Simulation summary

an O vacancy in amorphous In-Ga-Zn oxide (In:Ga:Zn = 3:2:1), 174-atom sample no. 7 / HSE06 (relaxed in HSE06) + transition-state theory with r2SCAN prefactors (remark: a learned potential made the glass; not checked against measurements) / activation energy of the defect's diffusivity (charge +2, 100 to 400 °C) 1.06 eV / log10 of the diffusivity's Arrhenius prefactor in cm²/s (charge +2, 100 to 400 °C) -1.8
RuO(C₆H₆)* → Ru(C₆H₆)* + O* on Ru(101̄5) / harmonic transition-state theory on rev-vdW-DF2 (remark: this method missed its lab check on barriers; the barrier may be too low, as DFT didn't follow the whole path) / log10 of the backward rate constant in s⁻¹ (300 °C, per site at unit coverages) 5.4
Si–O bond cleavage in SiF₃-OSi(OH)F₂ (a cluster model of SiO₂) by HF in aqueous solution, 3 further explicit waters, etchant at 1 mol/L, associative path / PBE0-D3(BJ)/SMD//B3LYP-D4 (remark: this method missed its lab check) / Gibbs energy of the fourth transition state relative to the separated reactants (Si-O breaks and H transfer, 25 °C) 14.1 kJ/mol / Gibbs energy of the product complex relative to the separated reactants (25 °C) 5.4 kJ/mol
diamond cubic silicon in Fd3̄m, Si vacancy complexed with a Si vacancy, charge -1, spin 1/2, about Cs symmetry, nucleus: Si with 4 Si at 2.36 Å, 9.69 Å from the atom with the most spin / r2SCAN on HSE06 geometries (remark: the ground state is unsure; may not be the lowest state of this charge; may be spin-contaminated; not the lowest state that a search found; the isotropic part lacks core polarization) / isotropic ²⁹Si hyperfine coupling a 23.8 MHz / axial ²⁹Si hyperfine coupling b (A∥ = a + 2b) 3.79 MHz
a-HfF₄, reaction Hf* + 4 F* + 2 HCOOH(g) → Hf vacancy + HfF2(HCOO)2(g) + 2 HF(g) at a top Hf atom (originally bonded to 6 F), 1.39 nm² cell / rev-vdW-DF2//r2SCAN+rVV10 (remark: r2SCAN+rVV10 missed its lab check on which materials etch; one site of one small amorphous model) / overall reaction energy per atom removed 2.67 eV
CH₃C(N)NC(CH₂)CH₂/Cu(111) / rev-vdW-DF2 (remark: this method missed its lab check) / formation energy (against CH4(g), NH3(g) and H2(g)) 6.54 eV
periodic bulk crystal of AlF₃ in R-3c, etch reaction AlF3(s) + NH3(g) → AlF2(NH2)(g) + HF(g) / ωB97M-V//r2SCAN+rVV10 (remark: only r2SCAN+rVV10 has a lab check's verdict) / overall reaction energy per atom removed 4.07 eV
one Ag atom on free-standing monolayer 1H-MoS2 with Re in place of one Mo, where it lands, in a periodic sheet of 81 atoms / r2SCAN+rVV10 / highest filled level relative to the vacuum (on the atom's side) -4.40 eV / lowest empty level relative to the vacuum (on the atom's side) -4.19 eV
Zn at the Σ5 (310)[001] symmetric tilt grain boundary in fcc Rh, one solute atom per 0.91 nm² / DFT (PBEsol) (remark: only its sign in r2SCAN was checked against measurements) / Rice-Wang change in the work of separation per solute atom (negative if embrittling) (solute at its most stable site on either fracture surface) -0.88 eV
c-boron nitride, Cl interstitial / DFT (r2SCAN) (remark: this charge state isn't settled) / Bader charge of the Cl atom (defect charge +2) -0.08 e
W(100) without adsorbates, one impact of a neutral 8 eV He atom, incident along the normal, on a line that passes 0.55 Å from W at the top and 1.49 Å from W 1.5 Å below the top, slab at 0 K / r2SCAN molecular dynamics (remark: not checked against measurements; the error in the total energy is over a tenth of the energy lost; one trajectory, not a mean) / kinetic energy of the reflected He 7.57 eV / share of its energy that the reflected He keeps 94.7 %
orthorhombic tantalum(V) nitride, Ru interstitial / r2SCAN with HSE06 band edges (remark: a lower state may be missing; less sure for a partly filled d or f shell) / transition level above valence band (+4/+2) 0.65 eV / transition level below conduction band (+4/+2) 1.62 eV / transition level above valence band (+2/+1) 1.27 eV / transition level below conduction band (+2/+1) 1.00 eV / transition level above valence band (+1/0) 1.86 eV / transition level below conduction band (+1/0) 0.41 eV
CH₃N(C)CH₂C(CH)O* → CH₃N(C)CH₂CO* + CH* on Ni(111) / r2SCAN+rVV10//rev-vdW-DF2 (remark: the same calculation in rev-vdW-DF2 missed its lab check) / activation barrier from the adsorbed reactant 0.80 eV
cubic cobalt disilicide in Fm3̄m, Au interstitial / DFT (r2SCAN) (remark: not checked against measurements; a lower, disordered structure isn't counted; it pushes an atom of Co off its site) / solution energy (against bulk Au) 1.47 eV
B_i defect in an MIM stack, Ru(0001)/a-HfO₂/Ru(0001), 1.5 Å from the electrode's outer plane at interface 1, 10.5×10¹³ per cm² / DFT (PBEsol) (remark: one site in one model) / number of Bader electrons that the electrode gains from the defect 0.25 / Bader charge of the B atom 0.64 e
a-Al₂O₃/a-InGaZn₄O₇ stack, O atom (bonded to 3 Al at 1.77 to 1.92 Å; 5.0 Å into the amorphous Al2O3 from the interface) in a stack / HSE06 ΔSCF (remark: atoms' shifts narrowly missed their lab check; one small model of the interface; includes this model's interface dipole) / core-level O 1s binding-energy shift (relative to the mean line inside the amorphous InGaZn4O7) 0.12 eV